Simulation summary

Crystal  Space group  System  Functional  Remark  Result
HfLi2Ag2Hg  Cm  -  PET-MAD-S 1.6 (machine-learned potential)  doubtful: it relaxed to a cell whose proportions differ from the given one's by over 8%  Debye characteristic temperature from elastic data 177.7 K
ordered RuPSe0.5S0.5  P-1  4 + 4 superlattice  PBEsol  -  formation energy from the elements -0.60 eV/atom
Sc3GeS2  Immm  -  TM  -  N(E) within ~0.4 eV of E_F 0.326 states/eV per atom
Ta5VPdAu  Pmm2  1 + 1 superlattice  PBEsol  -  N(E) within ~0.4 eV of E_F 1.063 states/eV per atom; spin polarisation in the vicinity of the Fermi level 8.53 %; largest atomic spin magnetic moment 0.748 μB
ordered Hf0.5Ti0.5Br3  P-31m  -  EV93  -  calculated bandgap energy 0.00 eV
MnFeCo2Si2  Pmc21  1 + 1 superlattice  HSE06  doubtful  atomic volume 11.9 Å3/atom
ordered Ba0.25Sr0.75InAs0.5P0.5  Cm  2 + 2 superlattice  PET-MAD-S 1.6 (machine-learned potential)  -  formation energy from the elements -0.86 eV/atom
ordered BaMg2Zn0.5Cd0.5Au  P4mm  1 + 1 superlattice  SevenNet-0 (machine-learned potential)  doubtful: it relaxed to a cell whose proportions differ from the given one's by over 8%  bulk modulus B 35 GPa
Au8CuAgIn2  Pmma  2 + 2 superlattice  r²SCAN  -  mean interatomic distance between copper and its 10 nearest neighbouring atoms 2.836 Å
Mn5Co  Cmmm  -  MEAM (force field)  -  atomic volume 12.1 Å3/atom
YLu  P-6m2  3 + 3 superlattice  HSE06  -  N(E) within ~0.4 eV of E_F 1.393 states/eV per atom
Hf4InGaC2  R-3m  1 + 1 superlattice  PET-MAD-S 1.6 (machine-learned potential)  -  bulk modulus B 122 GPa